First-principles data

r2SCAN+rVV10 predicts that P-4m2 InGaSb2 (001) [zincblende (100)] on I-4 InPS4 (100) has a work of separation per unit area of 0.49 J/m², a minimum interfacial distance of 2.52 Å and an interface dipole potential of -1.28 eV.
r2SCAN+rVV10 gives Fm-3m CaO (100) on F-43m ZnS (100) a work of separation per unit area of 0.91 J/m², a minimum interfacial distance of 1.96 Å and an interface dipole potential of -2.23 eV.
r2SCAN+rVV10 predicts that P4/mmm TiAl (001) on Ia-3 In2O3 (110) (remark: this method failed a lab check: work of separation) has a work of separation per unit area of 4.63 J/m².
r2SCAN+rVV10 gives the Be (0001)–Pd-ended PdCoO2 (0001) interface (remark: this method failed its lab check) an interface separation energy of 5.55 J/m², a work of adhesion W_ad (at most 2γ_metal) of 3.99 J/m² and a θ_c of 0 °.
r2SCAN+rVV10 gives P6_3/mmc La (0001) on P2_13 PtAl (100) a work of separation per unit area of 2.79 J/m², a minimum interfacial distance of 2.92 Å and a contact potential difference V_CPD of -1.16 eV.
r2SCAN+rVV10 predicts that I4_1md NbAs (101) on Fm-3m SnF3 (110) (remark: this method failed a lab check: work of separation) has a work of separation per unit area of 1.54 J/m².
r2SCAN+rVV10 gives P-62m TaN(10-11) on Pbca HfO2(010) (remark: this method failed a lab check: work of separation) a work of separation per unit area of 2.74 J/m².
r2SCAN+rVV10 gives I4_1/amd Sn (110) on I4/mcm SrS2 (112) (remark: this method failed a lab check: work of separation) a work of separation per unit area of 0.60 J/m².
r2SCAN+rVV10 predicts that Pnma NiSi (111) on C2/c Al2Ge2O7 (100) (remark: this method failed a lab check: work of separation) has a work of separation per unit area of 1.35 J/m².
r2SCAN+rVV10 predicts that Cmcm ZrSi2 (010) on C2/m Ni3Sn4 (100) has a work of separation per unit area of 3.03 J/m², a minimum interfacial distance of 2.23 Å and a contact potential difference V_CPD of 0.73 eV.
r2SCAN+rVV10 predicts that Fm-3m NiSi2 (110) on Pnma IrGe (001) has a work of separation per unit area of 2.34 J/m², a minimum interfacial distance of 2.27 Å and a contact potential difference V_CPD of -0.10 eV.
r2SCAN+rVV10 predicts that P6/mmm ThIr5 (0001) on Pnma GeSe (100) (remark: this method failed a lab check: work of separation) has a work of separation per unit area of 2.51 J/m².
r2SCAN+rVV10 predicts that P6_3/mmc Ti2InN (0001) on C2/m BaBiO3 (001) (remark: this method failed a lab check: work of separation) has a work of separation per unit area of 0.96 J/m².
r2SCAN+rVV10 gives P-3c1 Mg4Nb2O9 (0001) on Pnma BaSi2O5 (100) a work of separation per unit area of 1.29 J/m², a minimum interfacial distance of 2.01 Å and an interface dipole potential of 1.97 eV.
r2SCAN+rVV10 gives Ibam SiSe2(110) on C2/m Sb2AsS2(20-1) a work of separation per unit area of 0.22 J/m², a minimum interfacial distance of 3.14 Å and an interface dipole potential of -0.02 eV.
r2SCAN+rVV10 predicts that Fd-3m YRh2(111) on P-3m1 La2O3(0001) (remark: this method failed a lab check: work of separation) has a work of separation per unit area of 1.61 J/m².